Relaxed structures from a DFT study of B on C's site next to O on C's site in C (Fd-3m)

They can include metastable forms, forms that only their symmetry keeps from distorting, and reference structures, such as a clean host or a free molecule. Many lattices were held, and may come from another functional. Learned potentials proposed many of the starting structures, and made any amorphous part.

A supercell with the defect (1 B, 94 C and 1 O atoms, charge -2, net moment 1 μB), relaxed in r2SCAN:
96
Lattice="-7.1196 3.5598 3.5598 -7.1196 -5.3397 1.7799 0 1.7799 8.8994" pbc="T T T"
C -4.008 -2.227 1.346
C -2.225 -0.451 1.323
C -4.933 -3.129 2.221
C -3.085 -1.339 2.203
C -4.883 0.425 2.247
C -1.347 0.433 2.218
C -5.952 -2.39 2.972
C -7.591 -4.03 3.119
C -7.547 -0.451 3.124
C -3.882 -0.423 3.113
C -5.772 1.318 3.129
C -2.198 1.356 3.115
C -10.231 -3.113 4.004
C -6.695 -3.128 3.976
C -8.451 -1.335 4.005
O -4.516 -1.212 3.997
C -6.68 0.447 4.027
C -3.059 0.481 4.002
C -8.459 2.232 4.001
C -4.89 2.221 4.008
C -11.121 -2.231 4.888
C -7.552 -2.219 4.891
C -9.344 -0.447 4.891
C -2.19 -0.428 4.911
C -3.997 1.334 4.894
C -7.574 1.351 4.886
C -5.782 3.115 4.894
C -5.938 -0.296 5.057
C -8.44 -3.099 5.78
C -13.799 -1.344 5.78
C -10.243 -1.339 5.777
C -6.686 -1.317 5.797
C -8.451 0.447 5.78
C -4.91 0.46 5.805
C -1.315 0.456 5.789
C -6.676 2.232 5.787
C -3.117 2.227 5.786
C -7.552 -3.994 6.675
C -9.344 -2.223 6.673
C -5.786 -2.218 6.67
C -7.58 -0.451 6.693
C -11.122 -0.445 6.663
C -3.991 -0.435 6.68
C -9.325 1.322 6.662
C -2.22 1.338 6.677
C -5.776 1.357 6.696
C -7.564 3.114 6.675
C -10.205 0.415 7.531
C -6.672 -3.109 7.564
C -12.018 -1.327 7.562
C -8.462 -1.341 7.575
C -4.893 -1.331 7.561
C -6.676 0.447 7.574
C -3.119 0.453 7.573
C -8.445 2.224 7.566
C -4.899 2.239 7.579
C -6.677 4.008 7.56
C -9.348 -0.451 8.439
C -12.914 -0.437 8.447
B -11.046 1.365 8.437
C -11.128 -2.218 8.455
C -7.562 -2.229 8.452
C -5.782 -0.446 8.455
C -7.561 1.333 8.459
C -4.006 1.341 8.463
C -5.783 3.12 8.462
C -8.456 -3.113 9.346
C -10.244 -1.325 9.339
C -6.679 -1.339 9.338
C -8.47 0.442 9.333
C -12.043 0.468 9.324
C -3.121 2.227 9.347
C -4.896 0.442 9.354
C -6.669 2.218 9.357
C -10.181 2.255 9.385
C -9.352 -2.221 10.232
C -5.776 -2.247 10.211
C -11.133 -0.429 10.221
C -7.587 -0.438 10.212
C -9.323 1.349 10.247
C -7.551 3.113 10.244
C -4.002 3.111 10.24
C -5.779 1.317 10.255
C -12.016 -1.334 11.124
C -8.469 -1.338 11.119
C -6.688 0.406 11.125
C -10.235 0.453 11.118
C -8.438 2.218 11.142
C -6.665 3.996 11.129
C -12.898 -0.453 12.007
C -9.347 -0.442 12.009
C -11.124 1.335 12.009
C -9.343 3.115 12.018
C -7.559 4.889 12.011
C -12.017 0.43 12.888
C -10.241 2.224 12.908

A supercell with the defect (1 B, 94 C and 1 O atoms, charge -2, net moment 1 μB), relaxed in HSE06:
96
Lattice="-7.1196 3.5598 3.5598 -7.1196 -5.3397 1.7799 0 1.7799 8.8994" pbc="T T T"
C -4.01 -2.228 1.346
C -2.226 -0.451 1.324
C -4.933 -3.131 2.219
C -3.087 -1.34 2.205
C -4.882 0.424 2.247
C -1.348 0.432 2.218
C -5.952 -2.391 2.972
C -7.592 -4.031 3.119
C -7.548 -0.451 3.123
C -3.884 -0.421 3.115
C -5.772 1.319 3.129
C -2.197 1.357 3.114
C -10.23 -3.113 4.003
C -6.697 -3.131 3.976
C -8.451 -1.335 4.004
O -4.507 -1.194 4.014
C -6.682 0.449 4.025
C -3.057 0.483 4.002
C -8.46 2.232 4.001
C -4.89 2.221 4.007
C -11.121 -2.231 4.887
C -7.552 -2.22 4.89
C -9.344 -0.448 4.891
C -2.189 -0.427 4.911
C -3.997 1.335 4.894
C -7.574 1.351 4.886
C -5.782 3.115 4.893
C -5.937 -0.295 5.056
C -8.439 -3.099 5.78
C -13.798 -1.344 5.78
C -10.242 -1.339 5.777
C -6.688 -1.319 5.798
C -8.451 0.447 5.779
C -4.907 0.463 5.807
C -1.314 0.456 5.789
C -6.675 2.232 5.786
C -3.117 2.227 5.786
C -7.552 -3.994 6.674
C -9.344 -2.223 6.673
C -5.787 -2.218 6.67
C -7.58 -0.451 6.692
C -11.124 -0.446 6.662
C -3.991 -0.435 6.681
C -9.326 1.322 6.662
C -2.22 1.338 6.677
C -5.777 1.358 6.697
C -7.564 3.114 6.674
C -10.205 0.414 7.528
C -6.672 -3.11 7.565
C -12.018 -1.327 7.561
C -8.462 -1.341 7.575
C -4.893 -1.332 7.561
C -6.676 0.446 7.574
C -3.119 0.453 7.574
C -8.445 2.224 7.566
C -4.898 2.239 7.578
C -6.677 4.007 7.56
C -9.348 -0.45 8.439
C -12.915 -0.437 8.447
B -11.047 1.368 8.436
C -11.128 -2.218 8.454
C -7.563 -2.229 8.452
C -5.782 -0.447 8.455
C -7.562 1.333 8.459
C -4.006 1.34 8.463
C -5.783 3.119 8.461
C -8.456 -3.114 9.346
C -10.244 -1.326 9.339
C -6.679 -1.34 9.338
C -8.471 0.442 9.332
C -12.044 0.466 9.325
C -3.121 2.226 9.346
C -4.896 0.441 9.354
C -6.669 2.218 9.357
C -10.178 2.256 9.388
C -9.352 -2.221 10.231
C -5.776 -2.248 10.209
C -11.134 -0.429 10.221
C -7.588 -0.438 10.211
C -9.322 1.348 10.248
C -7.551 3.113 10.244
C -4.002 3.11 10.24
C -5.78 1.317 10.255
C -12.015 -1.335 11.124
C -8.468 -1.338 11.119
C -6.689 0.405 11.123
C -10.235 0.452 11.118
C -8.438 2.218 11.142
C -6.665 3.996 11.129
C -12.898 -0.454 12.006
C -9.346 -0.443 12.008
C -11.124 1.334 12.008
C -9.343 3.115 12.018
C -7.56 4.889 12.011
C -12.017 0.429 12.887
C -10.24 2.224 12.908

A supercell with the defect (1 B, 94 C and 1 O atoms, charge -2, net moment 1 μB), relaxed in PBEsol:
96
Lattice="-7.1196 3.5598 3.5598 -7.1196 -5.3397 1.7799 0 1.7799 8.8994" pbc="T T T"
C -4.004 -2.226 1.343
C -2.221 -0.447 1.319
C -4.923 -3.132 2.217
C -3.078 -1.337 2.197
C -4.882 0.427 2.246
C -1.345 0.435 2.22
C -5.949 -2.391 2.969
C -7.587 -4.026 3.119
C -7.547 -0.447 3.125
C -3.882 -0.428 3.102
C -5.773 1.318 3.129
C -2.202 1.353 3.116
O -4.536 -1.261 3.945
C -10.231 -3.113 4.004
C -6.695 -3.128 3.986
C -8.451 -1.334 4.006
C -6.68 0.448 4.031
C -3.066 0.474 4.005
C -8.458 2.235 4
C -4.89 2.219 4.008
C -11.121 -2.231 4.89
C -7.553 -2.218 4.895
C -9.342 -0.447 4.892
C -2.193 -0.429 4.91
C -3.999 1.33 4.895
C -7.573 1.353 4.883
C -5.781 3.115 4.895
C -5.944 -0.294 5.062
C -8.442 -3.1 5.782
C -13.797 -1.342 5.781
C -10.241 -1.34 5.778
C -6.688 -1.313 5.8
C -8.448 0.446 5.78
C -4.914 0.457 5.804
C -1.317 0.456 5.79
C -6.675 2.232 5.787
C -3.118 2.226 5.787
C -7.553 -3.994 6.676
C -9.344 -2.223 6.676
C -5.788 -2.217 6.671
C -7.581 -0.454 6.695
C -11.118 -0.447 6.665
C -3.993 -0.434 6.679
C -9.322 1.321 6.661
C -2.221 1.339 6.678
C -5.775 1.357 6.696
C -7.563 3.114 6.675
C -10.199 0.41 7.532
C -6.672 -3.108 7.567
C -12.017 -1.328 7.563
C -8.463 -1.342 7.579
C -4.893 -1.331 7.56
C -6.676 0.447 7.574
C -3.12 0.454 7.573
C -8.445 2.224 7.566
C -4.899 2.242 7.581
C -6.677 4.008 7.562
C -9.346 -0.453 8.443
B -11.049 1.361 8.433
C -11.128 -2.218 8.456
C -7.562 -2.229 8.454
C -12.912 -0.438 8.45
C -5.782 -0.445 8.455
C -7.56 1.334 8.46
C -4.006 1.343 8.463
C -5.783 3.122 8.464
C -8.456 -3.113 9.347
C -10.244 -1.324 9.341
C -6.678 -1.338 9.339
C -8.469 0.444 9.334
C -12.044 0.467 9.327
C -3.121 2.229 9.347
C -4.895 0.443 9.353
C -6.669 2.22 9.358
C -10.187 2.259 9.381
C -9.352 -2.22 10.232
C -5.776 -2.245 10.212
C -11.134 -0.428 10.223
C -7.584 -0.439 10.215
C -9.326 1.35 10.245
C -7.553 3.114 10.244
C -4.003 3.112 10.24
C -5.777 1.321 10.254
C -12.016 -1.332 11.127
C -8.467 -1.336 11.121
C -6.688 0.416 11.124
C -10.236 0.454 11.118
C -8.44 2.22 11.141
C -6.665 3.997 11.13
C -12.898 -0.451 12.009
C -9.346 -0.441 12.01
C -11.123 1.336 12.009
C -9.342 3.117 12.017
C -7.559 4.891 12.011
C -12.015 0.431 12.89
C -10.238 2.224 12.907

A supercell with the defect (1 B, 94 C and 1 O atoms, charge -2, net moment 1 μB), relaxed in RPBE:
96
Lattice="-7.1196 3.5598 3.5598 -7.1196 -5.3397 1.7799 0 1.7799 8.8994" pbc="T T T"
C -4.004 -2.226 1.343
C -2.221 -0.447 1.32
C -4.923 -3.132 2.217
C -3.078 -1.337 2.198
C -4.882 0.427 2.246
C -1.345 0.435 2.22
C -5.95 -2.392 2.968
C -7.587 -4.026 3.119
C -7.547 -0.448 3.125
C -3.882 -0.428 3.102
C -5.773 1.318 3.129
C -2.202 1.353 3.116
O -4.54 -1.261 3.947
C -10.231 -3.113 4.004
C -6.694 -3.127 3.985
C -8.451 -1.334 4.006
C -6.68 0.448 4.031
C -3.066 0.474 4.005
C -8.459 2.235 4
C -4.89 2.219 4.008
C -11.121 -2.231 4.89
C -7.552 -2.218 4.895
C -9.342 -0.447 4.892
C -2.194 -0.429 4.91
C -3.999 1.33 4.895
C -7.574 1.353 4.883
C -5.781 3.115 4.895
C -5.945 -0.293 5.063
C -8.442 -3.1 5.782
C -13.797 -1.342 5.781
C -10.241 -1.34 5.778
C -6.687 -1.313 5.8
C -8.449 0.446 5.78
C -4.914 0.457 5.804
C -1.316 0.456 5.79
C -6.675 2.232 5.787
C -3.118 2.226 5.787
C -7.553 -3.994 6.676
C -9.344 -2.223 6.676
C -5.787 -2.217 6.67
C -7.581 -0.454 6.695
C -11.119 -0.447 6.665
C -3.993 -0.434 6.679
C -9.322 1.321 6.661
C -2.221 1.339 6.678
C -5.775 1.358 6.696
C -7.563 3.115 6.675
C -10.2 0.411 7.533
C -6.671 -3.108 7.566
C -12.017 -1.328 7.563
C -8.463 -1.342 7.579
C -4.893 -1.331 7.56
C -6.676 0.447 7.574
C -3.12 0.453 7.573
C -8.445 2.224 7.566
C -4.899 2.242 7.581
C -6.677 4.008 7.562
C -9.346 -0.453 8.443
B -11.048 1.359 8.434
C -11.127 -2.218 8.456
C -7.562 -2.229 8.454
C -12.911 -0.437 8.45
C -5.782 -0.445 8.455
C -7.56 1.334 8.46
C -4.006 1.342 8.462
C -5.783 3.122 8.464
C -8.455 -3.113 9.346
C -10.244 -1.324 9.341
C -6.678 -1.338 9.339
C -8.469 0.444 9.334
C -12.042 0.468 9.326
C -3.121 2.229 9.347
C -4.895 0.443 9.353
C -6.669 2.22 9.358
C -10.188 2.258 9.381
C -9.352 -2.22 10.232
C -5.776 -2.245 10.212
C -11.134 -0.428 10.222
C -7.584 -0.439 10.214
C -9.326 1.349 10.245
C -7.552 3.114 10.244
C -4.003 3.113 10.24
C -5.777 1.32 10.254
C -12.016 -1.332 11.126
C -8.467 -1.337 11.121
C -6.688 0.416 11.124
C -10.235 0.453 11.118
C -8.44 2.22 11.141
C -6.665 3.997 11.13
C -12.898 -0.451 12.009
C -9.346 -0.441 12.01
C -11.123 1.336 12.009
C -9.342 3.117 12.017
C -7.559 4.891 12.011
C -12.015 0.431 12.89
C -10.238 2.224 12.907
